First-principles data

amorphous InGaZnO₄ with a surface OH density of 6.9 nm⁻², Cl atom (in Cl2Si; bonded to Si; one of 2 alike) of the adsorbed product of the step O-H* + O-SiCl3* → (O)2SiCl2* + HCl (earlier: SiCl4 binds at O-H and loses Cl as HCl), 0.86 nm⁻² coverage
functional: r2SCAN on r2SCAN+rVV10 geometries
remark: one small patch, and a learned potential made the glass; the surface is metastable, as it has a lower form; the product may have lower forms
Bader effective charge of chlorine in the ground state: -0.76 e
QTAIM charge of Cl in the presence of the core hole, including the hole's charge: 0.04 e
adsorbate's uptake of Bader electrons in response to core ionisation (overstates the charge transfer): 0.16
initial-state Cl 2p3/2 CLS range over like atoms (max − min): 0.17 eV

reaction Ru(C2H5)Cp(CO)2* + O* → Ru(CH3CH)Cp(CO)2* + OH* on Ru(10-11)
functional: rev-vdW-DF2
remark: this method missed its lab check; the barrier may be far too high, as the path may not begin at the reactant's lowest pose
activation energy E_a (reference: reactants adsorbed separately): 1.72 eV

beta-silicon nitride, pair made of Si on the N site and Al at the Si position, at the N site with 3 Si neighbors (average distance 1.73 Å), spin moment 0 μB in the +2 charge state and 1 μB in the +1 charge state
functional: HISS
remark: it has rearranged away from the named sites; one charge is never the lowest (negative U); this method missed its lab check
charge-state transition level (2+/+) referenced to the VBM: 2.20 eV
charge-state transition level (2+/+) under the CBM: 4.43 eV

surface reaction WOF₄_ad → WOF₃_ad + F_ad on Si-terminated WSi₂(112) (tetragonal phase) in the presence of 12.1 coadsorbed O per nm², supercell area of 1.24 nm²
functional: r2SCAN+rVV10//rev-vdW-DF2
remark: this method puts whole depositions too far uphill; the surface itself rearranges; an adsorbed state may be short-lived; it may split as it lands; the layer rearranges into a higher form than its reference, and a lower one may exist; may include a further rebuilding of the surface
ΔE_r (each adsorbed species calculated separately): -1.24 eV

alpha-aluminum oxide, vanadium at the Al position, charge 0, spin 1, about C3 symmetry, nucleus: V with 6 O at 1.94 to 2.03 Å, part of the defect and with the most spin
functional: DFT-HSE06
remark: transition-metal guests' couplings missed their lab check; the orbital term is left out, and may be large
smallest-magnitude principal value of the ⁵¹V hyperfine tensor: -92.9 MHz
⁵¹V principal hyperfine parameter A_ii of intermediate magnitude: -92.9 MHz
A(⁵¹V) principal value (largest in magnitude): -197 MHz
⁵¹V isotropic HFCC (core polarisation only): -234 MHz

reaction Mo(PhEt)2* → Mo(PhEt)* + PhEt* on Mo(110) precovered with 9.1 NH per nm², 1.75 nm² cell, PhEt: ethylbenzene
functional: rev-vdW-DF2
remark: this method missed its lab check on clean surfaces' barriers; the layer has a lower arrangement that the search missed; the path may rise further; only an estimate, as no saddle converged
transition-state energy relative to the gas-phase reactant: 0.78 eV

zinc-blende GaSb (F-43m), Er on Ga's site, neutral, Er relaxed off the site, like an interstitial beside a vacancy, 1e20 defects/cm³
functional: r2SCAN + T-matrix and Boltzmann transport
remark: this method missed its lab check
κ_lat at 300 K with the defects modeled as pure mass disorder: 23.3 W/(m K)
lattice thermal conductivity at 300 K with defect scattering from force-constant changes only: 11.8 W/(m K)

formation of SiCl₃* and H* from SiHCl₃* on the Co/Si-terminated CoSi(100) slab with PF₃ preadsorbed at a surface density of 4.3 nm⁻², supercell area of 1.17 nm²
functional: harmonic transition-state theory on rev-vdW-DF2
remark: this method missed its lab check on clean surfaces' barriers; an adsorbed state may be short-lived; may be too fast, as any rise to the separated fragments isn't counted
log₁₀ of the forward rate constant k_f (s⁻¹) at 200 °C: 10.6
log₁₀ of the forward rate constant k_f (s⁻¹) at 300 °C: 10.8
log₁₀ of the forward rate constant k_f (s⁻¹) at 400 °C: 11.0

amorphous In-Zn-O with In:Zn = 1:2, Zn atom (bonded to 4 O; 3.78 Å from the defect) at an O vacancy (charge 0; the missing O was bonded to 2 In and 2 Zn; nearest metals In at 1.7 Å, Zn at 2.1 Å, Zn at 2.4 Å, In at 2.6 Å and Zn at 3.2 Å)
functional: DFT-r2SCAN
remark: such values missed their lab check; a learned potential made the glass; it may ionize in a larger cell; the sign means little, as η is near 1
C_Q(⁶⁷Zn): 11.9 MHz
asymmetry parameter η of the electric field gradient tensor: 0.91

GeSe in the amorphous state, reaction Ge-Ge + HCl → Ge-Cl + H-Ge of one molecule with one Ge-Ge bond, at one 2.6 Å bond picked for a low transition state, with the attacked Ge bonded to 3 Se and 1 Ge, and the leaving Ge to 2 Se and 1 Ge at angles of 92° and 93° to the bond, with the molecule beside it, before it reacts
functional: r2SCAN+rVV10
remark: a learned potential made the glass
Bader atomic charge Q of the attacked germanium centre: 0.69 e
Bader charge of the leaving germanium: 0.61 e
Bader charge on the Cl atom of the molecule: -0.48 e
AIM charge on the hydrogen atom being transferred: 0.33 e

3C-gallium phosphide, Pb at the Ga position
functional: DFT-r2SCAN
remark: this charge state isn't settled
Bader charge of the Pb atom in charge state +1: 0.75 e
Bader charge of the Pb atom in charge state -1: 0.63 e

a CuInP2S6-type monolayer of CuBiP2Se6, in a form with the mobile ion in the middle plane, moved towards the other metal, on the polar form's lattice
functional: r2SCAN+rVV10
remark: not checked against measurements
total energy referenced to the polar configuration: 28.98 meV per 10-atom cell

amorphous 2:1:3 indium-gallium-zinc oxide, Ga atom (neighbours O at 1.82, 1.85 and 1.86 Å; H at 1.67 Å; nearest metal Zn at 2.94 Å; 1.67 Å from the defect) at an O vacancy holding one H (charge -1; as H on metal; the missing O was bonded to 1 Ga and 3 Zn; nearest metals Ga at 1.8 Å, Zn at 1.9 Å, Zn at 2.5 Å, Zn at 2.9 Å and Zn at 3.3 Å)
functional: HSE06 ΔSCF on r2SCAN geometries
remark: not checked against measurements; a learned potential made the glass; it may ionize in a larger cell; metals trap two of the electrons, and in HSE06 such forms are almost never as stable as charge +1; without the cell's charged background, about 0.2 eV higher per unit of positive charge
gallium 2p core-level binding energy minus its mean value in the film without defects: 0.14 eV

alpha-quartz SiO2 (P3221), S on O's site next to Zr on Si's site, net spin 0 μB at charge 0 and 1 μB at charge -1
functional: DD-r2SCAN
remark: such values missed their lab check
Franck–Condon relaxation energy in charge state 0 after a vertical transition from charge state -1: 1.32 eV
mean number of phonons emitted (Huang–Rhys factor) on relaxing in charge state 0 from the charge -1 geometry: 51
effective mode energy in charge state 0, one-dimensional 0/-1 configuration coordinate: 20 meV
Franck–Condon relaxation energy in charge state -1 after a vertical transition from charge state 0: 1.23 eV
mean number of phonons emitted (Huang–Rhys factor) on relaxing in charge state -1 from the charge 0 geometry: 43
effective mode energy in charge state -1, one-dimensional 0/-1 configuration coordinate: 22 meV

cubic diamond (carbon), pair made of substitutional Si and substitutional B, charge 0, spin 1/2, about C3v symmetry, nucleus: C with 4 C at 1.53 to 1.55 Å, 4.2 Å from the atom with the most spin, mean of 3 alike
functional: r2SCAN on HSE06 geometries
remark: in a test radical the isotropic part was over 25% off the all-electron value
carbon-13 contact hyperfine coupling: 6.07 MHz
dipolar ¹³C hyperfine coupling constant T (A∥ = a_iso + 2T): 2.44 MHz

amorphous In-Zn-O with In:Zn = 1:3, O atom (bonded to 4 Zn; to 1 In and 3 Zn without the defect; 3.93 Å from the defect) at an O vacancy holding one H (charge -1; as H on metal; the missing O was bonded to 2 In and 2 Zn; nearest metals Zn at 2.1 Å, In at 2.2 Å, In at 2.3 Å, Zn at 2.8 Å and Zn at 3.0 Å)
functional: DFT-r2SCAN
remark: such values missed their lab check; a learned potential made the glass; it may ionize in a larger cell; metals trap two of the electrons, and in HSE06 such forms are almost never as stable as charge +1
¹⁷O quadrupolar coupling constant C_Q: -2.47 MHz
asymmetry parameter η of the electric field gradient tensor: 0.68